Computed values

Within ωB97M-V//ωB97X-D3(BJ), the gas-phase dissociation CuCp(NH3)⁺ → Cu(NH3)⁺ + Cp (remark: not checked against measurements) is found to have a ΔE of dissociation at 0 K of 2.22 eV.